First-principles data

DFT (LDA) predicts that MoRuRhPt (Pmmm) (remark: doubtful: it includes the strain energy of another functional's geometry) has a ΔH_f of -0.18 eV/atom. DFT-PBEsol predicts that CaLa2TiO6 (R-3) has a ΔH_f of -3.34 eV/atom. PET-MAD-S 1.6 (machine-learned potential) gives KHCl2 (#166) a ΔH_f of -1.41 eV/atom. DFT-r2SCAN gives TiMnSn2O8 (#71) a ΔH_f of -2.22 eV/atom. DFT-HSE06 gives Cd5S4Te (I-4m2) (remark: doubtful: it includes the strain energy of another functional's geometry) a ΔH_f of -0.73 eV/atom. DFT-HSE06 gives AgGa2Zn5 (I4/mmm) a ΔH_f of 0.03 eV/atom. DFT (LDA) gives Na4Br3I (Pm-3m) a ΔH_f of -1.73 eV/atom. vdW-DF-C09 gives ZrPdP (P-62m) a ΔH_f of -1.16 eV/atom. GAM gives Co2AlSi3 (Pn-3m) a ΔH_f of -0.36 eV/atom. DFT (LDA) predicts that InGaSb2 (#156) has a ΔH_f of -0.11 eV/atom. DFT (LDA) gives Mo6BGe2 (#162) a ΔH_f of 0.19 eV/atom. r2SCAN+D4+SOC gives K2NiF4-type rubidium tetrafluorozincate (#139) a ΔH_f of -2.87 eV/atom.